When an unsupported (110) nanosheet comprising 8 cationic layers of orthorhombic Pca21-HfO2 (polar axis ∥ c, double-sided H2O adsorption at 4 per 36 Å² per face) is calculated with LDA on r2SCAN+rVV10 geometries (remark: not checked against measurements), the energy relative to the bulk monoclinic (P21/c) phase and free H2O at 0 K is -291.9 meV per cation and the energy of the crystal that it was cut from relative to the bulk monoclinic (P21/c) phase is 48.6 meV per cation.

We ran ωB97M-V//ωB97X-D3(BJ) on the gas-phase ion-pair formation e⁻ + SnMe(SiH3) → Sn(SiH3)⁺ + CH3⁻ + e⁻ (remark: not checked against measurements) and found that its thermochemical threshold energy at 0 K is 9.34 eV.

When a H atom occupying a N lattice site (H_N) in AlN (q = 0, H displaced into an interstitial–vacancy-like geometry, n_def = 1 × 10²⁰ cm⁻³, isotropic average) is calculated with r2SCAN + T-matrix and Boltzmann transport (remark: this method missed its lab check), the lattice thermal conductivity at 200 K is 191 W/(m K), the lattice thermal conductivity at 400 K is 107 W/(m K) and the lattice thermal conductivity at 600 K is 78.0 W/(m K).

We ran harmonic transition-state theory on optB88-vdW//rev-vdW-DF2 on Si2H6(a) + Cl(a) → SiH3SiH2(a) + HCl(a) on CoSi2(111) (Si-terminated) (remark: the same calculation in rev-vdW-DF2 missed its lab check on barriers; a bond is so stretched that an adsorbate may be little more than its pieces; DFT didn't follow the whole path) and found that its log10 of the backward rate constant in s⁻¹ (300 °C, per site at unit coverages) is 3.6.

When the reaction HfCl4 → HfCl3* + Cl* on hydroxylated wurtzite ZnO(0001), with 5.6 bridging OH per nm² (1.08 nm² cell) is calculated with r2SCAN+rVV10 (remark: the polar slab has an unscreened field), the length of the new Hf-O bond in the product is 2.06 Å and the length of the new Cl-Zn bond in the product is 2.48 Å.

When interstitial Mo in wurtzite GaN (P63mc) (net spin 0 μB at charge +4 and 1 μB at charge +3, in a metastable form at charge +3) is calculated with HSE06 hybrid DFT, the mass-weighted displacement ΔQ between the charge states (+4/+3) is 3.01 amu^½ Å and the largest displacement of an atom between the charge states (+4/+3) is 0.18 Å.

We ran optB88-vdW//r2SCAN+rVV10 on (dimethylamino)trimethylsilane adsorbed on Cu(100), with half a layer of Cl in fourfold hollows (c(2×2)) (1.01 nm² supercell) (remark: not checked against measurements) and found that its molecular adsorption energy (negative if bound) is -0.76 eV.

We ran r2SCAN ΔSCF on r2SCAN+rVV10 geometries on a surface Ru atom (bonded to H, 6 Al and 4 Ru; level with the adsorbate-free surface's top heavy atom) beside reacted HCOOH (split into CHO2 (on Al and Ru) and H (on Ru)) on bare RuAl(110) (coverage 1.00 per nm²) (remark: its lab check passed, but had no case like this; its calibration, in a metal, may not carry over; other products may be lower) and found that its core-level Ru 3d5/2 binding energy (from the Fermi level, calibrated to one measured line) is 278.60 eV.

When a Sb atom occupying a Zn lattice site (Sb_Zn) in GaInZnO4 (R3m) (ordered cell, defect charge +1, defect density 1e20 cm⁻³, scattering by free carriers not included) is calculated with HSE06 (partly with r2SCAN force constants) + T-matrix and Boltzmann transport (remark: the same calculation in r2SCAN missed its lab check on dopants that give free carriers; the defect's scattering is probably a little low; the real, disordered material conducts heat much less well), the mean phonon-defect scattering rate from the force-constant change alone (0.5 THz) is 0.61 ns⁻¹, the mean phonon-defect scattering rate from the force-constant change alone (1 THz) is 16 ns⁻¹, the mean phonon-defect scattering rate from the force-constant change alone (1.5 THz) is 220 ns⁻¹, the mean phonon-defect scattering rate from the force-constant change alone (2 THz) is 220 ns⁻¹, the mean phonon-defect scattering rate from the force-constant change alone (3 THz) is 62 ns⁻¹ and the mean phonon-defect scattering rate from the force-constant change alone (4 THz) is 57 ns⁻¹.

We ran DLPNO-CCSD(T)/CBS//B3LYP-D4 plus ωB97M-V/SMD solvation on the aqueous cleavage of the Si-Si bond of Si(OH)3-SiH2BH3⁻ (a cluster model of boron-doped silicon) by F⁻ (3 additional explicit water molecules, 1 M etchant, associative mechanism) (remark: this method missed its lab check; the change with temperature is unreliable; continuum solvation is poor at so high a charge) and found that its log10 of the Eyring rate per bond in s⁻¹ (80 °C, 1 mol/L of etchant) is -6.2.

We ran DFT (PBEsol) on perovskite (SrTiO3)_4 containing 1 Sr-site La and 1 Ti-site Al (lowest arrangement found, (001) film clamped to the lattice of LaNiO3, space group P2, pseudocubic axes a ≤ b) (remark: the same calculation in r2SCAN+rVV10 missed its lab check; for one orientation of the dopants; r2SCAN+rVV10 missed a lab check of how strain shifts anatase's soft mode; omits the quantum motion that keeps real SrTiO3 non-polar) and found that its soft-mode frequency along a is 99 cm-1, its soft-mode frequency along b is 65 cm-1, its soft-mode frequency along c is 138 cm-1, its soft-mode share of the ionic permittivity along a is 0.11, its soft-mode share of the ionic permittivity along b is 0.15 and its soft-mode share of the ionic permittivity along c is 0.69.

When gaseous OsS2 (name: osmium disulfide) is calculated with ωB97M-V//ωB97X-D3(BJ), the change in the anion's energy on relaxing from the neutral's geometry is -0.33 eV.

When the reaction HfCp(NMe2)3 → C11H22HfN3* + H* (by C-H scission; HfCp(NMe2)3 = (cyclopentadienyl)tris(dimethylamido)hafnium) at a full inhibitor layer of ethanethiol (bound by EtSH → C2H5S* + ½ H2; 6.1 per nm²) on pristine W(110) (1.48 nm² supercell) is calculated with rev-vdW-DF2//r2SCAN+rVV10 (remark: not checked against measurements; a product has no bond to the surface, and might desorb), the reaction energy (from the separated reactants to the adsorbed products) is 0.74 eV.

We ran r2SCAN+rVV10 on (Ca, Ti)-codoped w-AlN with Ca on 16.7% and Ti on 16.7% of cation sites ((0001)-oriented film at -2% biaxial strain, single Al32Ca8Ti8N48 special quasirandom structure, monodomain) (remark: this method missed its lab check) and found that its piezoelectric constant d33,f of a clamped film (along its normal) is 3.99 pm/V.

When a free pair of neutral beryllium and tantalum atoms (energy: CM frame, scattering: classical, potential: repulsive part, state: lowest found) is calculated with scalar-relativistic Hartree-Fock (remark: not checked against measurements), the momentum-transfer cross section (at 100 eV) is 2.40 Å², the momentum-transfer cross section (at 300 eV) is 1.33 Å², the momentum-transfer cross section (at 1000 eV) is 0.617 Å² and the momentum-transfer cross section (at 3000 eV) is 0.271 Å².

When dissociative ionization of gaseous SiH(NH2)3 by electron impact to give SiH(NH2)2 + NH2⁺ + 2 e⁻ is calculated with ωB97M-V//ωB97X-D3(BJ) (remark: not checked against measurements), the thermochemical threshold energy at 0 K is 15.90 eV.

When wurtzite GaN with Zn on 25% of the cation sites and Nb on 12.5% of the cation sites (stress-free, one quasi-random Ga30Zn12Nb6N48 cell, single domain) is calculated with HSE06 hybrid DFT (remark: not checked against measurements), the elastic constant C11 is 297 GPa, the elastic constant C12 is 126 GPa, the elastic constant C13 is 102 GPa, the elastic constant C33 is 295 GPa and the elastic constant C44 is 78 GPa.

When the surface reaction Ti(NH2)I4_ads → Ti(NH)I4_ads + H_ads on TiN(100), N/Ti termination is calculated with optB88-vdW//rev-vdW-DF2 (remark: the same calculation in rev-vdW-DF2 missed its lab check), the activation barrier from the adsorbed reactant is 1.26 eV.

When W on a lattice site (W_Ir) in Ir (Fm-3m) is calculated with r2SCAN meta-GGA, the Bader charge of W is 1.37 e, the magnetic moment of W is 0.0 μB, the relaxation volume is 1.3 Å³ and the shortest W-Ir distance is 2.70 Å.

When Y-doped wurtzite Al0.83Sc0.17N with Y on 8.33% of cation sites (fully relaxed, one Al36Sc8Y4N48 SQS, uniform switching through the layered hexagonal (P6_3/mmc) structure) is calculated with r2SCAN meta-GGA (remark: not checked against measurements), the switching barrier is 163.1 meV per formula unit and the energy of the reversed state relative to the start, with the dopants left in place is 4.0 meV per formula unit.

When an O atom (bonded to 3 Ga; 2.40 Å from the defect) at an O vacancy (charge +2; the missing O was bonded to 3 Ga; nearest metals Ga at 1.9 Å, Ga at 2.0 Å, Ga at 2.1 Å, Ga at 2.7 Å and Ga at 2.9 Å) in Ga2O3 in the amorphous state is calculated with r2SCAN meta-GGA (remark: not checked against measurements; a learned potential made the glass; without the cell's charged background, about 0.2 eV higher per unit of positive charge; with the core hole its sign may differ), the initial-state O 1s binding-energy shift (relative to its element's mean in the defect-free film) is 0.88 eV and the initial-state O 1s binding-energy shift (relative to the same atom without the defect) is 0.47 eV.

We ran ωB97M-V//r2SCAN+rVV10 on the reaction O-H* + MoO2Cl2 → O-MoOCl2(OH)* on amorphous MoO3 with 4.1 × 10¹⁴ OH/cm² (model of Mo native oxide) (1.46 nm² supercell) (remark: not checked against measurements; one patch of a glass that a learned potential made) and found that its reaction energy (from the separated reactants to the adsorbed products, with the surface annealed) is 0.08 eV.

When the reaction SiCl3N(CH3)2* → SiCl2N(CH3)2* + Cl* on Si-terminated TiSi(210) (axes b < c < a) is calculated with r2SCAN+rVV10//rev-vdW-DF2 (remark: not checked against measurements), the reaction energy (each species adsorbed separately) is -1.35 eV.

We ran RPBE ΔSCF on r2SCAN+rVV10 geometries on a C atom (in CH3; bonded to 3 H, and to 3 Mo of the surface) of reacted SiMe2(NMe2)2 (split into C5H15N2Si (on Mo) and CH3 (on Mo)) on bare Mo(110) surface (coverage 0.89 × 10¹⁴ cm⁻²) (remark: not checked against measurements; other products may be lower) and found that its core-level C 1s binding-energy shift (relative to C bonded to 3 H and Si in gaseous SiMe2(NMe2)2, after adding the adsorbate-free surface's work function) is -0.78 eV.

When hydrogen interstitial (H_i) in a-In-Ga-Zn-O with In:Ga:Zn = 1:1:4 is calculated with r2SCAN meta-GGA (remark: a learned potential made the glass; not checked against measurements; the RPA puts such levels lower in energy), the standard deviation over sites of the transition level (+1/-1, counting only the hydride at -1) is 0.15 eV.

We ran r2SCAN+rVV10//rev-vdW-DF2 on the splitting of adsorbed Al(N(CH3)2)(CH3) into surface-bound Al(N(CH3)2) and CH3 fragments on the aluminum-terminated (110) face of Al3Ti (remark: this method puts whole depositions too far uphill) and found that its reaction energy (each species adsorbed separately) is 1.08 eV.

We ran r2SCAN+rVV10//rev-vdW-DF2 on SiClF2(ads) → SiF2(ads) + Cl(ads) on Si-terminated PtSi(011) (axes b < a < c) (remark: the same calculation in rev-vdW-DF2 missed its lab check) and found that its activation barrier from the adsorbed reactant is 0.43 eV.

We ran transition-state theory on optB88-vdW//r2SCAN+rVV10 on the reaction O-H* + Mo(NtBu)2(NMe2)2 → O-Mo(NtBu)2(NMe2)* + HNMe2 (Mo(NtBu)2(NMe2)2 = bis(tert-butylimido)bis(dimethylamido)molybdenum) at a full inhibitor layer of bis(dimethylamino)dimethylsilane (bound by SiMe2(NMe2)2 + H* → SiC4H12N* + C2H7N; 1.8 per nm²), less one molecule per cell, on amorphous Al2O3 with 7.2 OH/nm² (1.11 nm² slab cell, gas phase at 10 Pa) (remark: not checked against measurements; crowded by its periodic images; from a constrained structure, not a true saddle; one patch of a glass that a learned potential made; the slab has a lower form; the top may be a constrained point on the way into the layer; with estimated vibrations) and found that its log10 of the net rate per site in s⁻¹, ignoring competing reactions (150 °C) is 1.8, its log10 of the net rate per site in s⁻¹, ignoring competing reactions (250 °C) is 2.7 and its log10 of the net rate per site in s⁻¹, ignoring competing reactions (350 °C) is 1.7.

We ran PBEsol (partly with r2SCAN force constants) + T-matrix and Boltzmann transport on interstitial Cr (Cr_i) in C (Fd-3m) (charge state q = 0) (remark: the same calculation in r2SCAN missed its lab check; from a small supercell, whose images affect the defect strongly; rough, as a distortion around the defect is nearly unstable) and found that its threshold defect concentration (lowering the lattice thermal conductivity at 300 K by 10%) is 6.7e+17 cm⁻³ and its threshold defect concentration (lowering the lattice thermal conductivity at 300 K by 50%) is 7.9e+18 cm⁻³.

When a free-standing (010) film of 6 cation layers cut from monoclinic (P21/c) Hf0.5Zr0.5O2 (Hf and Zr in alternate planes, with 2 HCl taken up on each face per 27 Å² cell) is calculated with HSE06 on r2SCAN+rVV10 geometries (remark: not checked against measurements; sensitive to the arrangement of H), the magnitude of the difference between its faces' vacuum levels is 0.02 eV and the change in ionisation energy from the bare film (from the bulk band edge, mean of both faces) is 0.31 eV.

We ran HSE06 on r2SCAN geometries on the metal with the most spin at an O vacancy (charge +1) in amorphous multicomponent oxide with In, Ga and Zn cations in a mole ratio of 1:4:1 (remark: not checked against measurements; a learned potential made the glass; this method's Ga and In couplings were 30 to 70% too small in two measured radicals; the isotropic part lacks core polarization; such forms are almost never the stable ones) and found that its isotropic ¹¹⁵In hyperfine coupling (mean over 5 sites where that is In) is 5243 MHz, its isotropic ¹¹⁵In hyperfine coupling (lowest of 5 sites where that is In) is 2025 MHz, its isotropic ¹¹⁵In hyperfine coupling (highest of 5 sites where that is In) is 8652 MHz and its scatter (1σ) of the isotropic ¹¹⁵In hyperfine coupling (over 5 sites where that is In) is 2638 MHz.

We ran TASK on Ti5Si3 (P6_3/mcm) (remark: not checked against measurements) and found that its ballistic conductance per area (across the (0001) plane) is 0.402 ×10¹⁵ S/m², its ballistic conductance per area (across the (10-10) plane) is 0.276 ×10¹⁵ S/m², its ballistic conductance per area (across the (11-20) plane) is 0.274 ×10¹⁵ S/m², its ballistic conductance per area (across the (10-11) plane) is 0.375 ×10¹⁵ S/m² and its ballistic conductance per area (mean over all planes) is 0.338 ×10¹⁵ S/m².